Simulation summary

Task: estimate the rMS-RPBEl result for U2Zr (P6/mmm, no. 191).
Answer: volume 20 Å³ per atom

Q: What does HSE06 give for TiMoIr2Co4 (Amm2, no. 38)?
A: The computed band gap is 0.0 eV.